Simulation summary

Formula	Case	Method	Remark	Shortest axis of the pseudocubic unit cell [Å]	Intermediate axis length of the pseudocubic unit cell [Å]	Longest pseudocubic lattice parameter [Å]
Sn-doped antipolar orthorhombic Pbca ZrO₂ with 3.12% of the cation sites occupied by Sn	zero stress, one Zr₃₁SnO₆₄ special quasirandom structure (SQS)	LDA	not checked against measurements	4.986	5.031	5.210
tetragonal P42/nmc HfO₂ with Ga and Ta substituting 12.5% and 12.5% of the cations, respectively	zero stress, one Hf₂₄Ga₄Ta₄O₆₄ special quasirandom structure (SQS)	r2SCAN+rVV10	not checked against measurements; the tetragonal cell is distorted, and is tetragonal only on average	5.008	5.011	5.267
Ce-alloyed polar Pca2₁ ZrO₂ with Ce on 6.25% of cation sites	in-plane cell vectors of the polar phase's (111) plane scaled by -3% biaxial strain, own orientation of lowest energy, one special quasi-random Zr₃₀Ce₂O₆₄ cell	LDA	not checked against measurements	5.005	5.022	5.155
Ta-doped monoclinic HfO₂ (P21/c) with 12.5% of cation sites doped and charge-compensating cation vacancies on 3.12% of cation sites	zero stress, one Hf₂₇Ta₄O₆₄ special quasirandom structure (SQS)	r2SCAN+rVV10	not checked against measurements	5.073	5.172	5.238
tetragonal P42/nmc phase of ZrO₂ with La (3.12% of cation sites) and Ga (3.12% of cation sites), charge-balanced by vacancies on 1.56% of the O sublattice	zero stress, one Zr₃₀LaGaO₆₃ special quasirandom structure (SQS)	r²SCAN	not checked against measurements	5.109	5.115	5.230
P21/c-phase ZrO₂ with 6.25% of cation sites Al, 6.25% of cation sites Y and 3.12% of O sites vacant to compensate charge	zero stress, one Zr₂₈Al₂Y₂O₆₂ special quasirandom structure (SQS)	HSE06	not checked against measurements	5.176	5.180	5.321
(Gd, Ta):HfO₂, antipolar orthorhombic Pbca, Gd/(all cations) = 3.12%, Ta/(all cations) = 3.12%	zero stress, one Hf₃₀GdTaO₆₄ special quasirandom structure (SQS)	LDA	not checked against measurements	4.957	5.009	5.182
t-ZrO₂:Ba (P42/nmc) with 3.12% Ba on the cation sublattice and 1.56% charge-compensating V_O on the O sublattice	in-plane cell vectors of the polar phase's (001) plane scaled by +1% biaxial strain, own orientation of lowest energy, one special quasi-random Zr₃₁BaO₆₃ cell	r²SCAN	not checked against measurements; the tetragonal cell is distorted, and is tetragonal only on average	5.116	5.125	5.361
Ce-doped antipolar orthorhombic Pbca HfO₂ with 6.25% of the cation sites occupied by Ce	in-plane cell vectors of the polar phase's (111) plane scaled by -1% biaxial strain, own orientation of lowest energy, one special quasi-random Hf₃₀Ce₂O₆₄ cell	r2SCAN+rVV10	not checked against measurements	5.013	5.054	5.220
Ce-substituted Hf₀.₅Zr₀.₅O₂ with the tetragonal P42/nmc structure and an Ce cation fraction of 6.25%	in-plane cell vectors of the polar phase's (111) plane scaled by +3% biaxial strain, own orientation of lowest energy, one special quasi-random Hf₁₅Zr₁₅Ce₂O₆₄ cell	PBEsol	not checked against measurements; the tetragonal cell is distorted, and is tetragonal only on average	5.116	5.149	5.253
Ge-doped m-ZrO₂ (space group P21/c), 3.12 cat.% Ge, with uncompensated O vacancies at 3.12% of O sites	zero stress, one Zr₃₁GeO₆₂ special quasirandom structure (SQS)	r²SCAN	not checked against measurements	5.150	5.220	5.340
Ca-doped monoclinic ZrO₂ (P21/c) with Ca on 6.25% of cation sites and charge-compensating vacancies on 3.12% of O sites	zero stress, one Zr₃₀Ca₂O₆₂ special quasirandom structure (SQS)	HSE06	not checked against measurements	5.173	5.185	5.340